SOGGA11 gives La3SrBa2N3O3 [Cm] a mean high-frequency relative permittivity of 6.287 and a directionally averaged long-wavelength refractive index of 2.507. GGA-PBEsol predicts that Cd2MgS2Se [Imm2] (external pressure of 3 GPa) has a lowest q = 0 optical phonon frequency ν_opt (minus sign if imaginary) of 42.90 cm^-1. optB86b-vdW gives CuSc2Mg2 [I4/mmm] a DOS within ~0.4 eV of EF of 0.952 states/eV per atom. PET-OMAD-S (machine-learned potential) gives ordered Sn0.1Si0.7Ge0.2 [Cm] a cell volume per atom of 21.7 A^3/atom. PET-OMAD-S (machine-learned potential) predicts that Au2RhY [P4/mmm] has a bulk elastic modulus of 147 GPa. GGA-PBEsol predicts that InMg2NaSe2S2 [Fmm2] has a polycrystalline longitudinal elastic wave velocity vl of 4.211 km s⁻¹, an isotropic aggregate VS of 1.902 km s⁻¹ and a θD^el of 215.4 K. PET-OMAD-S (machine-learned potential) gives Al6CdZn2W3 [Fmmm] a cell volume per atom of 15.0 A^3/atom. LDA (VWN) predicts that silver indium telluride [R-3m] (in the unit cell of AgBiTe2) (remark: doubtful) has a DOS within ~0.2 eV of EF of 0.571 states/eV per atom. PBEsol0 predicts that In2CuAgTe4 [I-4] (external pressure of 4 GPa) has a computed smallest direct gap of 1.682 eV. r2SCAN+D3(BJ) predicts that ordered PtSe0.75S1.25 [P3m1] has a cell volume per atom of 19.5 A^3/atom. GGA-PBEsol gives Pb5Al6 [R-3c] a Voigt–Reuss–Hill shear modulus of 16.33 GPa, a modulus of elasticity (Hill average) of 43.36 GPa, an elastic stiffness constant C11 of 59.85 GPa, an elastic stiffness constant C12 of 28.51 GPa, an elastic stiffness constant C13 of 30.09 GPa and an elastic stiffness constant C33 of 84.74 GPa. r²SCAN gives BaCaBO3F [P-6] a computed energy gap of 3.85 eV.